| Crystal | Space group | Case | Method | Result |
|---|---|---|---|---|
| CaHfRu4Ge4 | C2/m | +3.6% shear strain between [001] and [010] | MACE-MPA-0 (machine-learned potential) | strain-induced change in total energy 6.023 meV per atom; shearing stress 3.004 GPa |
| Sn3S5Se | P3m1 | at 1 GPa | PBE+D3(BJ) | average electron effective mass 0.33 mₑ |
| lead diphosphate (Pb2P2O7) | P21/c | - | HSE06@PBE | calculated E_g 5.1 eV |
| SrPbTiSnO6 | R3m | +1.5% uniaxial strain along [0001], other dimensions held | DFT-PBE | average distance from each atom to its closest neighbor 2.134 Å; shortest Sr–X distance (X in the first shell) 2.795 Å; longest Sr bond length in the first coordination shell 2.992 Å |
| AgCu2Sn | P-6m2 | - | DFT (LDA) | density of electronic states g(E) within roughly 0.2 eV on either side of the Fermi level 0.397 states/eV per atom; mean magnitude of the group velocity on the Fermi surface 9.772 10⁵ m/s |
| Na3NbO8 | I-42m | +2% biaxial strain in the (001) plane | rSCAN | calculated lowest direct bandgap 3.191 eV |
| rhombohedral perovskite potassium metaniobate | - | +1% uniaxial strain along [11-20], other dimensions held | DFT-PBE | average distance from each atom to its closest neighbor 2.067 Å; shortest Nb–X distance (X in the first shell) 1.888 Å; longest Nb bond length in the first coordination shell 1.897 Å |
| Cu2Co3Ni3 | R-3m | at 20 GPa | DFT-PBEsol | magnetic moment 0.8 μB per atom |
| Ti2TaCo3 | Cm | - | EAM (force field) | G_Hill 44.14 GPa; Young's modulus E in the Hill approximation 120.3 GPa; Poisson's ratio (Hill) 0.363; polycrystalline P-wave velocity 4.801 km s⁻¹; v_t (polycrystal) 2.229 km s⁻¹; Debye characteristic temperature from elastic data 309.2 K |
| Al2PAs | R3m | - | WC | cell volume per atom 22 Å³/atom |
| strontium tellurite (SrTeO3) | P21/m | - | DFT-PBEsol | average distance from each atom to its closest neighbor 2.022 Å; cell parameter a 4.252 Å; b lattice parameter 5.757 Å; β (conventional cell) 105.5 degrees; avg. NN distance at the Sr site (7 neighbors) 2.649 Å |
| InGa2P3 | P3m1 | +1.5% biaxial strain in the (0001) plane, other dimensions held | GLLB-SC | average electron effective mass 0.11 mₑ |